Relaxed structures from a DFT study of Ga on As's site near the interface of Al2O3 on cation-terminated In0.5Ga0.5As(001)

They can include metastable forms and reference structures, such as a clean host or a free molecule. Learned potentials proposed many of the starting structures, and made any amorphous part.

A periodic cell (Al58As47Ga29H2In28O98, charge +3, net moment 1 μB), relaxed in r2SCAN:
262
Lattice="11.849 0 0 0 11.7451 0 0.4268 0.5867 31.418" pbc="T T T"
In 0.49 0.126 0.027
Ga 9.105 3.145 0.082
O 7.887 10.604 0.14
Ga 2.665 3.33 0.229
In 11.458 6.595 0.253
In 6.139 0.061 0.458
Ga 2.92 9.162 0.821
Ga 8.99 9.278 0.835
As 4.396 4.75 1.51
As 7.666 1.81 1.654
As 10.267 4.717 1.652
As 7.548 7.464 1.73
As 1.702 1.667 1.818
As 1.568 7.463 1.819
As 10.569 10.786 1.869
As 4.426 10.619 1.997
In 0.048 3.21 3.102
In 5.935 3.267 3.063
Ga 9.034 0.358 3.217
Ga 3.114 6.078 3.19
Ga 8.894 6.071 3.233
In 6.008 8.949 3.262
In 0.094 9.11 3.295
Ga 3.015 0.337 3.389
As 1.694 4.619 4.622
As 7.649 10.521 4.611
As 4.475 1.79 4.707
As 10.321 1.828 4.712
As 7.539 4.615 4.686
As 4.349 7.586 4.73
As 10.308 7.569 4.663
As 1.7 10.526 4.787
In 6.049 0.227 6.123
In 0.096 6.11 6.112
Ga 8.966 9.06 6.134
In 11.896 0.289 6.155
Ga 3.041 3.198 6.153
Ga 8.925 3.211 6.19
In 5.986 6.12 6.164
Ga 3.037 9.065 6.238
As 1.681 1.726 7.624
As 7.6 1.698 7.648
As 4.389 4.651 7.628
As 10.332 4.664 7.618
As 1.657 7.575 7.645
As 7.598 7.599 7.616
As 4.434 10.544 7.64
As 10.316 10.526 7.612
Ga 8.972 0.231 9.108
Ga 3.045 0.26 9.094
In 5.972 3.167 9.096
In 11.906 3.17 9.099
Ga 3.028 6.103 9.088
Ga 8.966 6.127 9.078
In 5.996 9.048 9.112
In 11.893 9.056 9.098
As 7.592 4.648 10.536
As 1.647 10.548 10.549
As 4.377 1.727 10.603
As 10.342 1.685 10.594
As 1.66 4.657 10.562
As 4.402 7.53 10.565
As 10.345 7.538 10.578
As 7.601 10.51 10.571
Ga 2.993 9.016 11.931
In 6.033 0.277 12.028
Ga 2.98 3.203 12.036
Ga 8.958 3.189 11.994
Ga 8.955 9.003 11.989
In 11.967 0.271 12.114
In 6.015 6.083 12.061
In 11.932 6.067 12.086
As 4.359 10.468 13.342
As 10.346 10.42 13.441
As 7.603 1.787 13.505
As 10.327 4.582 13.536
As 7.638 7.533 13.521
As 1.649 1.849 13.629
As 4.393 4.589 13.572
As 1.63 7.633 13.552
Ga 3.283 6.358 14.8
In 6.017 9.12 14.805
Ga 3.041 11.926 14.785
Ga 9.002 11.953 14.783
Ga 9.029 6.077 15.02
In 5.991 3.169 15.104
In 11.733 8.918 15.095
In 11.7 3.077 15.204
As 1.542 10.631 16.209
As 7.616 10.576 16.2
As 4.666 1.236 16.311
As 10.3 1.328 16.544
As 7.718 4.516 16.531
As 4.575 7.608 16.461
As 10.421 7.286 16.706
In 12.009 4.82 17.49
Ga 2.936 9.172 17.481
Ga 8.871 9.022 17.557
Ga 2.537 6.159 17.718
In 6.579 6.436 17.819
Ga 8.941 2.763 17.971
O 1.68 7.838 18.102
In 6.45 11.942 18.132
In 0.439 12.074 18.104
Ga 3.47 1.934 18.192
O 7.418 8.197 18.458
O 1.646 2.031 18.587
H 9.857 3.681 18.855
O 3.237 10.112 18.938
O 7.903 1.52 18.953
O 4.415 3.317 18.968
O 8.763 10.245 19.071
O 3.46 6.029 19.409
O 4.165 0.868 19.619
O 0.746 4.576 19.598
Al 0.898 8.282 19.597
O 11.309 9.253 19.713
O 5.928 10.516 19.719
Al 4.685 4.799 19.789
O 6.118 5.844 19.784
Al 7.304 9.374 19.814
O 11.708 11.691 20.036
Al 1.211 2.916 20.072
Al 10.176 10.685 20.133
Al 4.151 10.895 20.144
O 11.84 7.054 20.541
Al 4.456 2.302 20.734
Al 8.038 1.491 20.782
O 11.508 2.502 20.783
O 2.26 8.326 20.768
O 6.319 2.243 20.941
Al 3.134 6.849 20.955
O 9.605 0.533 21.108
O 2.644 2.948 21.094
Al 0.468 5.499 21.086
O 7.185 8.266 21.218
O 4.773 4.069 21.402
Al 6.244 6.737 21.36
Al 10.912 8.402 21.386
O 9.524 9.611 21.418
O 8.614 3.131 21.488
Al 11.466 0.865 21.666
O 3.264 10.619 21.742
O 2.139 5.635 21.809
Al 10.347 3.298 21.919
O 4.579 6.935 21.907
Al 6.825 3.707 21.959
O 7.388 11.951 21.954
O 10.98 4.946 22.12
O 4.367 1.15 22.206
Al 2.167 9.268 22.308
O 1.304 0.944 22.384
Al 3.073 4.131 22.434
O 6.97 5.471 22.361
O 0.342 9.128 22.434
O 9.859 7.424 22.457
Al 8.462 8.608 22.54
Al 6.039 1.083 22.689
Al 9.013 11.526 22.836
Al 2.896 12.046 22.857
O 10.886 11.472 23.032
O 11.066 2.335 23.215
O 6.565 2.718 23.396
Al 10.308 6.038 23.433
O 2.863 8.097 23.503
O 1.629 3.797 23.586
O 4.169 4.791 23.694
O 8.577 10.006 23.702
Al 1.115 2.086 23.791
Al 3.826 6.595 23.837
Al 11.859 10.266 23.792
O 7.62 7.731 23.856
O 8.879 1.223 23.951
O 1.861 10.38 23.961
Al 7.287 6.036 24.062
O 8.981 5.206 24.21
O 6.227 0.481 24.421
O 2.842 1.305 24.358
O 11.769 6.384 24.388
Al 7.38 1.804 24.653
Al 1.199 5.149 24.725
O 5.331 6.864 24.689
Al 10.362 1.714 24.898
Al 2.436 8.993 24.99
Al 8.207 8.972 25.13
O 12.139 1.485 25.221
Al 5.083 4.612 25.218
O 6.835 4.804 25.238
O 2.643 6.009 25.22
O 11.063 9.588 25.199
O 6.4 9.576 25.405
O 9.504 7.604 25.555
Al 8.588 4.175 25.698
Al 11.428 7.801 25.672
O 10.291 3.398 25.753
Al 3.728 1.461 25.895
Al 5.44 8.188 25.883
Al 6.119 11.24 25.895
O 4.677 3.012 25.956
O 7.88 2.564 26.101
O 1.282 8.35 26.13
O 3.758 8.786 26.112
O 9.786 0.532 26.266
O 1.083 4.335 26.297
O 4.605 11.812 26.565
O 8.636 9.739 26.709
Al 10.328 10.537 26.687
Al 0.772 1.079 26.838
O 4.569 5.365 26.854
Al 2.662 5.137 27.011
O 11.188 6.593 27.022
O 6.636 7.484 27.047
O 12.126 11.202 27.036
O 2.428 1.513 27.129
Al 11.459 3.702 27.081
Al 9.421 6.678 27.052
O 8.777 5.063 27.244
O 6.981 12.092 27.224
Al 8.504 1.296 27.379
Al 2.634 8.142 27.519
Al 4.897 3.68 27.725
O 11.584 2.106 27.86
O 1.962 6.501 27.945
Al 7.679 8.854 28.04
Al 5.648 6.345 28.076
O 3.145 3.845 28.2
O 10.862 9.47 28.198
O 4.22 7.605 28.302
O 6.315 4.629 28.436
Al 12.156 6.244 28.424
O 6.105 9.722 28.432
Al 5.443 12.14 28.371
O 4.946 2.122 28.481
O 8.879 2.686 28.549
O 8.905 7.479 28.47
O 2 9.557 28.631
Al 0.398 10.444 28.596
Al 8.058 4.233 28.703
O 11.793 4.533 28.675
Al 3.113 1.985 28.762
O 9.263 12.065 28.822
Al 10.569 1.457 29.213
O 3.74 11.934 29.164
Al 5.213 8.575 29.391
Al 10.035 8.495 29.456
O 8.478 9.515 29.532
O 6.183 7.11 29.717
O 11.481 7.211 29.663
Al 3.047 10.487 29.734
O 11.78 11.807 29.692
Al 8.101 11.172 29.79
O 6.543 12.04 29.84
O 1.753 2.175 29.924
Al 0.655 3.571 30.016
O 8.338 4.758 30.427
O 10.916 2.707 30.569
O 4.188 9.374 30.552
H 4.152 3.293 30.688
O 1.493 4.683 31.084
O 10.484 8.807 31.188
O 2.141 10.768 31.221
In 6.962 6.225 31.401

A periodic cell (Al58As47Ga29H2In28O98, charge +2), relaxed in r2SCAN:
262
Lattice="11.849 0 0 0 11.7451 0 0.4268 0.5867 31.418" pbc="T T T"
In 0.489 0.12 0.046
In 6.535 5.635 0.01
Ga 9.109 3.144 0.098
O 7.906 10.6 0.133
Ga 2.678 3.328 0.247
In 11.453 6.59 0.268
In 6.154 0.052 0.466
Ga 2.917 9.158 0.833
Ga 8.995 9.272 0.852
As 4.4 4.739 1.53
As 7.668 1.807 1.662
As 10.27 4.708 1.668
As 7.547 7.464 1.747
As 1.698 1.666 1.823
As 1.563 7.461 1.83
As 10.572 10.776 1.886
As 4.431 10.611 1.999
In 0.053 3.2 3.122
In 5.935 3.25 3.083
Ga 9.035 0.351 3.226
Ga 3.111 6.072 3.2
Ga 8.888 6.062 3.245
In 6.002 8.944 3.284
In 0.09 9.099 3.318
Ga 3.015 0.326 3.389
As 1.69 4.612 4.648
As 7.644 10.518 4.632
As 4.469 1.771 4.726
As 10.319 1.82 4.73
As 7.531 4.611 4.704
As 10.301 7.555 4.686
As 4.345 7.575 4.751
As 1.696 10.525 4.802
In 6.035 0.208 6.139
In 0.084 6.095 6.126
Ga 8.954 9.046 6.141
In 11.892 0.279 6.168
Ga 3.037 3.18 6.161
Ga 8.923 3.203 6.192
In 5.98 6.107 6.179
Ga 3.027 9.054 6.24
As 4.38 4.636 7.65
As 10.31 4.657 7.65
As 7.58 7.595 7.646
As 10.306 10.515 7.629
As 1.673 1.712 7.655
As 7.59 1.694 7.658
As 1.649 7.559 7.66
As 4.42 10.523 7.669
Ga 3.033 0.233 9.116
Ga 8.952 0.221 9.102
In 5.974 3.16 9.102
In 11.903 3.17 9.106
Ga 3.012 6.08 9.099
Ga 8.941 6.121 9.103
In 5.967 9.02 9.141
In 11.88 9.032 9.093
As 4.377 1.722 10.613
As 10.323 1.687 10.596
As 1.646 4.644 10.601
As 7.54 4.666 10.592
As 4.372 7.495 10.606
As 10.332 7.536 10.603
As 1.657 10.469 10.577
As 7.58 10.501 10.582
In 6.019 0.267 12.032
Ga 8.93 3.192 11.985
Ga 2.957 8.917 12.025
Ga 8.926 8.995 11.997
In 11.935 11.946 12.044
Ga 3.02 3.211 12.057
In 11.954 6.11 12.111
In 5.918 6.049 12.159
As 4.349 10.441 13.337
As 10.304 10.439 13.448
As 7.593 1.795 13.508
As 10.29 4.65 13.543
As 7.616 7.515 13.533
As 1.705 1.72 13.552
As 4.258 4.614 13.713
As 1.643 7.515 13.714
In 11.631 2.871 14.846
In 5.964 9.071 14.803
Ga 3.024 11.811 14.836
Ga 8.994 11.988 14.805
In 11.706 8.918 15.045
In 5.955 3.169 15.067
Ga 8.989 6.113 15.088
Ga 2.925 6.029 15.339
As 7.56 10.615 16.164
As 4.655 1.22 16.289
As 1.539 10.525 16.281
As 4.516 7.586 16.395
As 10.361 1.416 16.562
As 7.645 4.541 16.559
As 10.379 7.366 16.725
Ga 2.904 8.968 17.537
Ga 8.81 9.075 17.483
In 6.419 6.499 17.772
Ga 8.896 2.796 17.936
Ga 2.041 5.743 18.036
In 0.49 0.348 18.09
In 6.425 11.956 18.104
Ga 3.485 1.93 18.159
O 1.61 7.634 18.179
O 7.381 8.216 18.426
O 1.671 2.07 18.547
O 7.913 1.509 18.922
H 9.754 3.694 18.922
O 4.455 3.279 18.977
O 3.144 9.988 18.978
O 8.766 10.235 19.082
In 9.637 5.991 19.305
O 3.455 5.962 19.418
O 0.955 4.744 19.543
O 4.111 0.833 19.605
Al 0.909 8.279 19.63
O 5.884 10.505 19.685
Al 4.714 4.776 19.779
O 6.124 5.854 19.776
O 11.326 9.259 19.767
Al 7.278 9.387 19.775
Al 1.258 3.021 19.983
O 11.72 11.717 20.014
Al 10.187 10.709 20.122
Al 4.102 10.853 20.101
O 11.818 7.056 20.589
Al 4.462 2.275 20.708
O 11.569 2.594 20.731
Al 8.062 1.496 20.752
O 2.254 8.283 20.813
O 6.335 2.21 20.919
Al 3.189 6.838 20.94
O 9.645 0.58 21.089
O 2.668 2.987 21.067
Al 0.566 5.521 21.12
O 7.217 8.282 21.194
Al 6.272 6.748 21.344
O 4.832 4.05 21.399
Al 10.937 8.463 21.441
O 8.628 3.154 21.45
O 9.556 9.681 21.465
Al 11.505 0.91 21.636
O 3.266 10.611 21.736
Al 10.368 3.315 21.885
Al 6.803 3.707 21.933
O 2.201 5.667 21.873
O 4.618 6.963 21.903
O 7.426 11.934 21.919
O 11.013 4.969 22.089
O 4.387 1.146 22.192
O 6.999 5.476 22.34
Al 2.195 9.262 22.329
O 1.337 0.96 22.362
Al 3.111 4.125 22.439
O 9.862 7.447 22.45
Al 8.462 8.638 22.538
O 0.375 9.136 22.481
Al 6.07 1.068 22.651
Al 9.055 11.513 22.805
Al 2.918 12.048 22.847
O 10.927 11.492 23.015
O 11.095 2.341 23.168
O 6.591 2.706 23.366
Al 10.332 6.058 23.424
O 2.9 8.118 23.531
O 1.65 3.802 23.577
O 4.204 4.797 23.686
O 8.585 10.018 23.714
Al 1.146 2.09 23.775
Al 3.835 6.598 23.836
O 7.625 7.735 23.842
Al 11.894 10.305 23.814
O 8.909 1.222 23.916
Al 7.325 6.031 24.038
O 1.896 10.406 23.98
O 9.012 5.206 24.186
O 2.864 1.326 24.341
O 6.26 0.468 24.389
O 11.794 6.392 24.374
Al 7.408 1.795 24.62
Al 1.218 5.149 24.722
O 5.334 6.856 24.704
Al 10.38 1.708 24.873
Al 2.465 9.017 25.011
Al 8.216 8.974 25.129
O 12.155 1.473 25.194
Al 5.107 4.65 25.224
O 6.864 4.812 25.221
O 2.662 6.001 25.217
O 11.081 9.601 25.199
O 6.409 9.572 25.402
O 9.522 7.603 25.539
O 10.315 3.396 25.727
Al 8.611 4.172 25.684
Al 11.45 7.814 25.672
Al 3.747 1.482 25.884
O 4.695 3.035 25.944
Al 5.452 8.185 25.894
Al 6.133 11.244 25.874
O 7.903 2.559 26.068
O 1.302 8.358 26.129
O 3.777 8.794 26.137
O 9.798 0.53 26.244
O 1.094 4.334 26.29
O 4.619 11.821 26.533
O 8.649 9.735 26.706
Al 10.338 10.541 26.691
Al 0.786 1.083 26.823
O 4.585 5.377 26.862
Al 2.676 5.138 27.012
O 11.207 6.601 27.016
Al 9.439 6.682 27.045
O 12.141 11.207 27.035
O 2.441 1.522 27.111
Al 11.469 3.703 27.075
O 6.651 7.483 27.051
O 8.803 5.061 27.23
O 6.994 12.092 27.205
Al 8.518 1.297 27.364
Al 2.651 8.143 27.535
Al 4.913 3.683 27.72
O 11.588 2.101 27.838
O 1.971 6.502 27.94
Al 7.689 8.855 28.04
Al 5.664 6.349 28.092
O 3.162 3.844 28.191
O 10.877 9.472 28.195
O 4.233 7.6 28.318
O 6.334 4.63 28.427
Al 12.167 6.243 28.428
O 6.11 9.719 28.425
Al 5.462 12.137 28.365
O 4.958 2.118 28.46
O 8.883 2.688 28.524
O 8.921 7.481 28.461
O 2.013 9.559 28.633
Al 0.412 10.447 28.598
Al 8.077 4.238 28.703
O 11.806 4.53 28.667
Al 3.123 1.984 28.756
O 9.28 12.066 28.804
O 3.756 11.929 29.145
Al 10.59 1.453 29.209
Al 5.228 8.576 29.403
Al 10.047 8.496 29.458
O 8.491 9.521 29.518
O 6.204 7.113 29.724
O 11.491 7.212 29.665
Al 3.063 10.49 29.74
O 11.79 11.805 29.693
Al 8.123 11.178 29.79
O 6.562 12.042 29.831
O 1.751 2.165 29.901
Al 0.667 3.567 30.018
O 8.351 4.757 30.424
O 10.921 2.707 30.556
O 4.2 9.376 30.557
H 4.141 3.271 30.686
O 1.512 4.681 31.071
O 10.482 8.803 31.188
O 2.151 10.772 31.217

A periodic cell (Al58As47Ga29H2In28O98, charge -2), relaxed in r2SCAN:
262
Lattice="11.849 0 0 0 11.7451 0 0.4268 0.5867 31.418" pbc="T T T"
In 6.551 5.627 0.034
In 0.466 0.122 0.073
Ga 9.11 3.14 0.109
O 7.857 10.596 0.144
Ga 2.679 3.319 0.246
In 11.444 6.614 0.283
In 6.126 0.085 0.46
Ga 2.914 9.194 0.873
Ga 8.974 9.286 0.851
As 4.387 4.768 1.49
As 7.643 1.836 1.646
As 10.254 4.73 1.657
As 7.529 7.484 1.732
As 1.675 1.688 1.817
As 1.549 7.493 1.826
As 10.542 10.801 1.868
As 4.417 10.665 2.011
In 0.042 3.235 3.11
In 5.912 3.297 3.065
Ga 9.015 0.389 3.203
Ga 3.11 6.103 3.166
Ga 8.876 6.101 3.235
In 5.994 8.981 3.265
In 0.071 9.141 3.306
Ga 2.988 0.378 3.392
As 1.69 4.66 4.583
As 10.282 7.602 4.644
As 7.631 10.565 4.575
As 4.437 1.841 4.688
As 10.294 1.863 4.683
As 7.503 4.665 4.666
As 4.324 7.615 4.697
As 1.664 10.581 4.773
In 6.017 0.269 6.065
Ga 3.017 3.262 6.138
Ga 8.905 3.257 6.146
In 0.093 6.145 6.059
Ga 8.939 9.109 6.101
In 11.863 0.341 6.155
In 5.958 6.169 6.159
Ga 3.009 9.105 6.191
As 10.324 4.716 7.537
As 1.64 1.809 7.585
As 7.542 1.765 7.557
As 4.345 4.723 7.612
As 1.621 7.625 7.573
As 7.561 7.678 7.573
As 4.409 10.59 7.555
As 10.265 10.581 7.577
Ga 3.022 0.312 9.002
Ga 8.88 0.307 9.034
Ga 8.975 6.197 8.988
In 11.851 9.08 9.037
In 5.953 3.232 9.051
In 11.871 3.256 9.084
Ga 2.981 6.198 9.069
In 5.958 9.134 9.079
As 7.61 4.73 10.404
As 1.638 10.575 10.396
As 4.362 1.756 10.487
As 10.215 1.781 10.476
As 1.609 4.759 10.518
As 10.281 7.617 10.522
As 4.344 7.666 10.511
As 7.545 10.605 10.532
In 11.828 0.238 11.832
Ga 2.985 3.247 11.921
In 6.056 6.213 11.881
Ga 2.936 9.148 11.948
In 5.971 0.355 12.028
Ga 8.891 3.298 11.976
Ga 8.89 9.086 11.978
In 11.878 6.186 12.079
As 1.409 1.853 13.212
As 4.493 4.704 13.252
As 10.32 10.511 13.361
As 4.281 10.634 13.386
As 7.57 1.849 13.482
As 10.222 4.722 13.492
As 1.616 7.729 13.481
As 7.525 7.661 13.465
Ga 2.768 0.417 14.622
Ga 3.039 6.098 14.708
Ga 8.982 11.998 14.787
In 5.907 9.205 14.877
In 11.795 3.25 15.012
In 5.952 3.338 14.995
Ga 8.949 6.249 15.019
In 11.684 9 15.05
As 3.678 2.303 15.935
Ga 2.058 4.287 15.952
As 1.54 10.693 16.191
As 7.48 10.775 16.177
As 4.402 7.581 16.285
As 10.343 1.567 16.402
As 7.665 4.623 16.522
As 10.33 7.453 16.692
Ga 2.769 8.995 17.456
Ga 8.675 9.126 17.468
In 6.331 6.497 17.737
In 0.361 0.471 18.001
In 6.401 0.87 18.013
Ga 9.129 2.974 17.998
In 1.846 5.581 18.142
Ga 3.493 1.792 18.225
O 1.567 7.696 18.182
O 7.246 8.229 18.362
O 1.648 2 18.706
H 9.966 3.979 18.83
O 8.245 1.682 19.006
O 4.405 3.182 19.112
O 2.616 9.911 19.09
O 8.649 10.169 19.168
O 3.482 5.918 19.587
O 3.893 0.714 19.727
Al 1.15 8.53 19.673
O 0.919 4.607 19.842
Al 4.725 4.713 19.842
O 6.126 5.806 19.79
Al 7.07 9.334 19.759
O 11.378 9.254 19.815
O 5.51 10.089 19.876
O 11.63 11.702 19.933
Al 10.147 10.612 20.1
Al 3.874 10.692 20.112
Al 1.25 2.913 20.156
Al 4.434 2.194 20.747
O 12.043 7.132 20.685
Al 8.139 1.482 20.775
O 6.356 2.127 20.932
O 11.535 2.484 20.863
O 2.41 8.287 20.971
Al 3.24 6.799 21.065
O 9.659 0.509 21.18
O 2.681 2.91 21.226
Al 0.581 5.568 21.242
O 7.268 8.201 21.191
Al 6.304 6.694 21.353
Al 11.009 8.408 21.424
O 4.876 3.989 21.469
O 9.621 9.652 21.532
Al 11.48 0.784 21.583
O 8.642 3.115 21.556
O 3.147 10.622 21.829
Al 6.802 3.647 21.94
O 7.452 11.878 21.936
Al 10.38 3.299 21.966
O 4.677 6.905 22.041
O 2.251 5.667 22.057
O 11.045 4.948 22.182
O 4.409 1.12 22.252
O 1.276 0.928 22.406
O 7.041 5.415 22.354
Al 3.13 4.079 22.524
O 9.905 7.417 22.489
Al 8.493 8.585 22.518
Al 2.199 9.236 22.465
Al 6.1 1.016 22.628
O 0.387 9.123 22.551
Al 9.068 11.444 22.814
Al 2.904 12.101 22.836
O 10.934 11.49 23.11
O 11.065 2.42 23.337
O 6.598 2.659 23.386
Al 10.362 6.031 23.45
O 1.648 3.765 23.662
O 2.922 8.103 23.665
O 8.572 9.957 23.739
Al 1.059 2.078 23.799
O 4.214 4.755 23.76
Al 3.836 6.556 23.835
O 7.616 7.673 23.854
Al 11.884 10.27 23.874
O 8.903 1.144 23.976
Al 7.415 5.953 24.018
O 1.846 10.351 24.141
O 9.062 5.159 24.244
O 2.84 1.32 24.362
O 6.259 12.168 24.404
O 11.796 6.375 24.45
Al 7.405 1.749 24.626
Al 1.213 5.113 24.768
O 5.263 6.791 24.827
Al 10.37 1.665 24.906
Al 8.19 8.92 25.132
Al 2.44 8.985 25.126
O 12.143 1.434 25.256
Al 5.115 4.724 25.285
O 6.884 4.81 25.253
O 2.656 5.944 25.3
O 11.06 9.554 25.263
O 6.373 9.526 25.436
O 9.49 7.565 25.585
Al 8.599 4.128 25.727
Al 11.433 7.772 25.719
O 10.273 3.336 25.833
Al 3.74 1.495 25.881
Al 5.411 8.151 25.945
Al 6.12 11.215 25.879
O 4.684 3.061 25.991
O 7.865 2.517 26.095
O 1.277 8.305 26.239
O 9.79 0.491 26.309
O 3.752 8.774 26.266
O 1.06 4.311 26.351
O 4.617 11.831 26.548
O 8.614 9.693 26.726
Al 10.312 10.498 26.713
Al 0.788 1.041 26.86
Al 2.654 5.11 27.045
O 4.573 5.371 26.96
O 2.44 1.504 27.13
Al 11.453 3.651 27.122
Al 9.406 6.648 27.08
O 11.17 6.568 27.068
O 6.599 7.47 27.127
O 12.141 11.168 27.086
O 6.984 12.043 27.235
O 8.763 5.034 27.274
Al 8.496 1.269 27.386
Al 2.62 8.095 27.625
Al 4.893 3.669 27.757
O 11.596 2.058 27.9
O 1.947 6.449 28.02
Al 7.651 8.829 28.059
O 3.136 3.814 28.233
Al 5.629 6.333 28.172
O 10.84 9.452 28.23
O 4.187 7.563 28.444
Al 5.437 12.116 28.359
O 4.946 2.1 28.496
O 6.309 4.61 28.505
Al 12.133 6.201 28.466
O 8.888 7.454 28.495
O 6.081 9.71 28.469
O 8.85 2.659 28.562
Al 12.23 10.413 28.643
Al 8.053 4.213 28.735
O 11.757 4.494 28.714
O 1.976 9.519 28.718
Al 3.11 1.962 28.769
O 9.249 12.045 28.851
O 3.732 11.903 29.147
Al 10.573 1.41 29.244
Al 10.011 8.474 29.479
Al 5.212 8.571 29.459
O 8.454 9.496 29.544
O 11.454 7.187 29.691
O 11.76 11.768 29.737
O 6.205 7.12 29.776
Al 3.042 10.48 29.775
Al 8.073 11.154 29.801
O 6.523 12.031 29.841
O 1.742 2.131 29.923
Al 0.657 3.532 30.035
O 8.356 4.756 30.441
O 10.913 2.672 30.589
O 4.197 9.395 30.606
H 4.14 3.237 30.702
O 1.508 4.66 31.066
O 10.473 8.818 31.194
O 2.146 10.794 31.251
